DFT results

layer of (100)-oriented o-Hf₀.₅Zr₀.₅O₂ with an amorphous Al₂O₃ underlayer, Zr atom (bonded to 6 O at 2.01 to 2.24 Å; 2.4 Å from the defect's centre; 1.5 Å into the orthorhombic Hf0.5Zr0.5O2 from the interface) at an O vacancy (charge +2; at the interface) in a stack by PBEsol ΔSCF on HSE06 geometries (remark: atoms' shifts narrowly missed their lab check; one small model of the interface; the alloy is an ordered stand-in) → core-level Zr 3d binding-energy shift (relative to the same atom without the defect) 0.12 eV, initial-state part of the Zr 3d shift (relative to the same atom without the defect) 0.05 eV, final-state (screening) part of the Zr 3d shift (relative to the same atom without the defect) 0.07 eV
Al(CH₃)₂(NH₂) + NH₃ → Al(CH₃)(NH₂)₂ + CH₄ TS (protolysis, gas phase), singlet path by ωB97X-D3(BJ) → Al-C distance (breaking bond) 2.18 Å, Al-C Mayer bond order (breaking bond) 0.59, H-N distance (breaking bond) 1.32 Å, H-N Mayer bond order (breaking bond) 0.41, Al-N distance (forming bond) 1.92 Å, Al-N Mayer bond order (forming bond) 0.68
reaction [Sb(OH)₃] + C₁₀H₁₆N₂O₈ ⇌ [Sb(C₁₀H₁₃N₂O₈)] + 3 H₂O in aqueous solution, ligand, in any protonation state: ethylenediaminetetraacetate by ωB97M-V/SMD//B3LYP-D4 with no outer waters (remark: not checked against measurements, and ωB97M-V/SMD's mean absolute error on binding constants is 9.3 log units) → log10 of the equilibrium constant at 25 °C 12.9, standard Gibbs energy of reaction at 25 °C -73.6 kJ/mol
Cu (Fm-3m), cleavage through a sheet of Se on Cu sites in the (100) plane, 3.92 Se per nm² or 1 per 4 primitive cells of the plane, neutral cell, cut between atomic planes 1.79 Å apart by PBEsol on rescaled r2SCAN geometries (remark: the same calculation in r2SCAN missed its lab check) → change in the relaxed work of separation per Se atom (its segregation energy from the crystal to the new surface, negative if it embrittles) -1.65 eV, relative change in the relaxed work of separation (from the pure crystal's) -28.6 %
non-crystalline Ga-Zn oxide of metal composition Ga:Zn = 2:1, O atom (neighbours Ga at 1.84 Å (which has 4 O), Zn at 1.92 Å (5 O), Zn at 2.02 Å (4 O), Zn at 2.18 Å (4 O)), defect-free, quenched sample 6 by LAK ΔSCF on r2SCAN geometries (remark: not checked against measurements; a learned potential made the glass) → core-level O 1s binding-energy shift (relative to its element's mean in the defect-free film) -0.33 eV
zincblende GeSi, vanadium in an interstitial position, an ordered alloy, charge +2, spin 3/2, about Td symmetry, nucleus: Si with 4 Ge at 2.40 Å, 6.07 Å from the atom with the most spin, mean of 12 alike by HSE06 (remark: the isotropic part lacks core polarization) → isotropic ²⁹Si hyperfine coupling a -0.91 MHz, axial ²⁹Si hyperfine coupling b (A∥ = a + 2b) -0.17 MHz
orthorhombic RhSi (Pnma, No. 62), vacancy-mediated migration of Ni, on Si's site, paired with a vacancy of Si, axes b < a < c by r2SCAN → Bader charge of Ni (at the transition state) 0.01 e, magnetic moment of Ni (at the transition state) 0.8 μB, relaxation volume (at the transition state) -2.1 Å³, shortest Ni-Si distance (at the transition state) 2.20 Å, shortest Ni-Rh distance (at the transition state) 2.47 Å
OH-covered β-Ga₂O₃(010) (terminal hydroxyl density 5.8 nm⁻², bridging hydroxyl density 5.8 nm⁻²), Ga atom (in C2H6GaO3; bonded to O and C, and to 2 O of the surface) of the adsorbed product of the step O-GaMe2* + O3 → O-GaMe(OOOMe)* (earlier: GaMe3 binds at O-H and loses Me as CH4), coverage 0.73 per nm² by HSE06 ΔSCF on r2SCAN+rVV10 geometries (remark: its lab check passed, but had no case like this; its calibration, in a metal, may not carry over; the product may have lower forms) → core-level Ga 2p3/2 binding energy (from the vacuum level of the adsorbate-free surface, calibrated to one measured line) 1123.10 eV
[Sn(C₂H₃N₃)(H₂O)₃]²⁺(aq) + C₂H₃N₃(aq) ⇌ [Sn(C₂H₃N₃)₂(H₂O)₃]²⁺(aq), ligand, in any protonation state: 1,2,4-triazole by ωB97M-V/SMD//B3LYP-D4 with 12 explicit outer waters (remark: this method missed its lab check; the method's mean absolute error on like measurements is 2.5 log units) → log10 of the binding constant at 25 °C -1.0, standard Gibbs energy of reaction at 25 °C 6.0 kJ/mol
interstitial F at the coincidence interface of B20 CoSi(001) with bcc Ta(110), one solute atom per 1.15 nm², matched at 6:15 surface cells, rotated by 1°, Ta strained by 2.7% and -3.2% by PBEsol (remark: not checked against measurements; an idealized interface, with no sites tried inside the Ta; the interface was relaxed in a higher electronic state) → segregation energy from an interstitial site in bulk CoSi (negative if bound) (most stable site) -4.93 eV
clean (111)-oriented Cu₂O surface, surface Cu atom (bonded to O; 1.1 Å below the adsorbate-free surface's top heavy atom; one of 4 alike) beside reacted 1,3-dimethylimidazol-2-ylidene (turned into C5H8N2O (with O from the slab, with no bond to the surface)), coverage 0.81 per nm² by PBEsol ΔSCF on r2SCAN+rVV10 geometries (remark: its lab check passed, but had no case like this; another termination may be more stable; the surface is metastable, as it has a lower form; includes a rearrangement of the slab; its calibration, in a metal, may not carry over; other products may be lower; less sure for a transition metal in a compound) → core-level Cu 2p3/2 binding energy (from the vacuum level of the adsorbate-free surface, calibrated to one measured line) 937.56 eV
exchange reaction SiBr(CH₃)₃(g) + Al(CH₃)₃(g) → Si(CH₃)₄(g) + Al(CH₃)₂Br(g) by ωB97M-V//ωB97X-D3(BJ) (remark: not checked against measurements) → activation enthalpy at 298 K (from separated reactants, singlet path) 88.3 kJ/mol